Formula & Space group & Theory & Result \\
\hline
CsLi$_4$Cl$_5$ & F$\bar{4}$3m, no. 216 & DFT (PBE) & E$_f$ -1.8 eV atom⁻¹ \\
Cu2FeI4 & I-42m & r2SCAN+rVV10 & largest site-resolved magnetic moment 3.38 μ_B; μ_0M_s 0.00 T; energy by which FM order is favored over the best competing order -7 meV per magnetic atom \\
RbAgF5 & P21 & r2SCAN+rVV10 & E$_f$ -1.7 eV atom⁻¹ \\
TiNF & I4$_1$md, no. 109 & HSE06 hybrid DFT & calculated band gap 3.1 eV \\